Computed values

amorphous SiO2-ZnO (molar ratio 95:5)
functional: r²SCAN+rVV10
remark: a learned potential made the glass; this method failed its lab check; its conductivities tend to be low
Allen-Feldman thermal conductivity at 300 K: 0.912 W/m·K
α(300 K): 0.550 mm²/s

amorphous Zr79Ba21 oxide
functional: r²SCAN+rVV10
remark: a learned potential made the glass; this method failed its lab check; its conductivities tend to be low
Allen-Feldman thermal conductivity at 300 K: 0.779 W/m·K
α(300 K): 0.345 mm²/s

amorphous S50Se36Ge14
functional: r²SCAN+rVV10
remark: a learned potential made the glass; this method failed its lab check; its conductivities tend to be low
Allen-Feldman thermal conductivity at 300 K: 0.134 W/m·K
α(300 K): 0.102 mm²/s

amorphous La2O3-Al2O3-ZrO2-Sc2O3 (molar ratio 42.2:19.8:27.6:10.3)
functional: r²SCAN+rVV10
remark: a learned potential made the glass; this method failed its lab check; its conductivities tend to be low
Allen-Feldman thermal conductivity at 300 K: 0.805 W/m·K
α(300 K): 0.356 mm²/s

amorphous Al68Si32 oxide
functional: r²SCAN+rVV10
remark: a learned potential made the glass; this method failed its lab check; its conductivities tend to be low
Allen-Feldman thermal conductivity at 300 K: 1.20 W/m·K
α(300 K): 0.547 mm²/s

amorphous Te47Ge21As18Se14
functional: r²SCAN+rVV10
remark: a learned potential made the glass; this method failed its lab check; its conductivities tend to be low
Allen-Feldman thermal conductivity at 300 K: 0.130 W/m·K
α(300 K): 0.106 mm²/s

amorphous Se45Ge37Si18
functional: r²SCAN+rVV10
remark: a learned potential made the glass; this method failed its lab check; its conductivities tend to be low
Allen-Feldman thermal conductivity at 300 K: 0.199 W/m·K
α(300 K): 0.139 mm²/s

amorphous As29Si22Ge19Se30
functional: r²SCAN+rVV10
remark: a learned potential made the glass; this method failed its lab check; its conductivities tend to be low
Allen-Feldman thermal conductivity at 300 K: 0.205 W/m·K
α(300 K): 0.139 mm²/s

amorphous Al0.46Ba0.2Mg0.19Si0.15O1.07N0.2
functional: r²SCAN+rVV10
remark: a learned potential made the glass; this method failed its lab check; its conductivities tend to be low
Allen-Feldman thermal conductivity at 300 K: 0.819 W/m·K
α(300 K): 0.392 mm²/s

amorphous Hf0.59Zr0.41O1.02N0.65
functional: r²SCAN+rVV10
remark: a learned potential made the glass; this method failed its lab check; its conductivities tend to be low
Allen-Feldman thermal conductivity at 300 K: 0.839 W/m·K
α(300 K): 0.347 mm²/s

amorphous HfO2-Nb2O5 (molar ratio 75.8:24.2)
functional: r²SCAN+rVV10
remark: a learned potential made the glass; this method failed its lab check; its conductivities tend to be low
Allen-Feldman thermal conductivity at 300 K: 0.768 W/m·K
α(300 K): 0.323 mm²/s

amorphous Ga2O3-ZnO-In2O3 (39.4 mol% Ga2O3 and 18.1 mol% In2O3, balance ZnO)
functional: r²SCAN+rVV10
remark: a learned potential made the glass; this method failed its lab check; its conductivities tend to be low
Allen-Feldman thermal conductivity at 300 K: 0.803 W/m·K
α(300 K): 0.309 mm²/s

amorphous ZnO-In2O3 (27.4 mol% In2O3, balance ZnO)
functional: r²SCAN+rVV10
remark: a learned potential made the glass; this method failed its lab check; its conductivities tend to be low
Allen-Feldman thermal conductivity at 300 K: 0.783 W/m·K
α(300 K): 0.298 mm²/s

amorphous Hf59Al34Ti7 oxide
functional: r²SCAN+rVV10
remark: a learned potential made the glass; this method failed its lab check; its conductivities tend to be low
Allen-Feldman thermal conductivity at 300 K: 0.877 W/m·K
α(300 K): 0.346 mm²/s

amorphous C5N36Si59 (density 2.618 g/cm³)
functional: r²SCAN+rVV10
remark: a learned potential made the glass; this method failed its lab check; its conductivities tend to be low
Allen-Feldman thermal conductivity at 300 K: 0.969 W/m·K
α(300 K): 0.512 mm²/s

amorphous C84H11Si5 at 2.723 g/cm³
functional: r²SCAN+rVV10
remark: a learned potential made the glass; this method failed its lab check; its conductivities tend to be low
Allen-Feldman thermal conductivity at 300 K: 1.69 W/m·K
α(300 K): 0.839 mm²/s